ordered Hf0.5Ti0.5O2 (100) surface in C2, no. 5, thickness t = 7.3 Å by HSEsol -> E_vac − E_VBM 8.84 eV
delafossite CuInO2, neutral copper self-interstitial (Cu_{i}), in-plane strain: -2% biaxial, plane: (0001), cell size: 28 atoms, μ_i = μ_i(pure element) by PBE -> ΔE_f 2.20 eV